Computed values

| Crystal | Space group | Theory | ⟨ħω_p⟩ [eV] |
|---|---|---|---|
| LiNb$_2$B$_6$ | P6/mmm | r2SCAN+rVV10, from the Fermi surface | 4.75 |